Computed values

r2SCAN+rVV10 shifted to the HSE06 gap run on C11H13N2O2PS [#2] finished: n (λ = 589 nm, E at 45° to a) = 1.67, RI at 589 nm (46° from the c axis) = 1.87, refractive index at 589 nm in a direction 25° from the b axis = 1.93
r2SCAN+rVV10 shifted to the HSE06 gap run on C16H11N3 [#2] finished: refractive index at 589 nm in a direction 46° from the b axis = 1.63, n (λ = 589 nm, E at 52° to a) = 2.24, RI at 589 nm (39° from the c axis) = 2.48